1. Si₂N₂O in Cmc2₁, vacancy-H pair (V_N–Hᵢ), charge -1, spin 1/2, about C1 symmetry, nucleus: Si with 1 O at 1.65 Å, 2 N at 1.75 to 1.77 Å and 1 Si at 2.52 Å, 3.11 Å from the atom with the most spin: PBEsol on HSE06 geometries (remark: this charge is never the stable one; the isotropic part lacks core polarization) isotropic part of the ²⁹Si hyperfine tensor -359 MHz, axial spin-dipolar term b of the ²⁹Si A-tensor (A∥ = a_iso + 2b) -17.0 MHz
2. 4H-SiC in P63mc, B on Si's site next to O on C's site, 4H polytype, charge 0, spin 1/2, on the hexagonal site of C and the quasi-cubic site of Si, about Cs symmetry, nucleus: Si with 4 C at 1.88 to 1.90 Å, 3.06 Å from the atom with the most spin, mean of 2 alike: DD-PBE0 on HSE06 geometries (remark: the isotropic part lacks core polarization) isotropic part of the ²⁹Si hyperfine tensor -38.7 MHz, axial spin-dipolar term b of the ²⁹Si A-tensor (A∥ = a_iso + 2b) -2.13 MHz
3. zinc-blende SiGe in F4̄3m, vacancy-F pair (V_Ge–Fᵢ), an ordered alloy, charge -1, spin 1, about Cs symmetry, nucleus: Si with 4 Ge at 2.40 Å, 6.09 Å from the atom with the most spin, mean of 2 alike: HSE06 (remark: the isotropic part lacks core polarization) isotropic part of the ²⁹Si hyperfine tensor -6.95 MHz, axial spin-dipolar term b of the ²⁹Si A-tensor (A∥ = a_iso + 2b) -0.83 MHz
4. diamond cubic Si in Fd3̄m, substitutional S, charge +1, spin 1/2, about C3v symmetry, nucleus: Si with 4 Si at 2.36 Å, 5.87 Å from the atom with the most spin, mean of 9 alike: r²SCAN on HSE06 geometries (remark: the isotropic part lacks core polarization) isotropic part of the ²⁹Si hyperfine tensor -12.9 MHz, axial spin-dipolar term b of the ²⁹Si A-tensor (A∥ = a_iso + 2b) -0.45 MHz
5. beta-Si3N4 in P63/m, interstitial C, charge -1, spin 1/2, about Cs symmetry, nucleus: Si with 5 N at 1.76 to 1.94 Å, 1.9 Å from the atom with the most spin: PBEsol on HSE06 geometries (remark: the isotropic part lacks core polarization) isotropic part of the ²⁹Si hyperfine tensor 23.2 MHz, axial spin-dipolar term b of the ²⁹Si A-tensor (A∥ = a_iso + 2b) 0.27 MHz
6. alpha-quartz SiO₂ in P3₂21, N-P pair (N_O–P_Si), charge -1, spin 1/2, about C1 symmetry, nucleus: Si with 4 O at 1.61 to 1.62 Å, 3.03 Å from the atom with the most spin: HSE06 (remark: this charge is never the stable one; the isotropic part lacks core polarization) isotropic part of the ²⁹Si hyperfine tensor -26.3 MHz, axial spin-dipolar term b of the ²⁹Si A-tensor (A∥ = a_iso + 2b) -1.20 MHz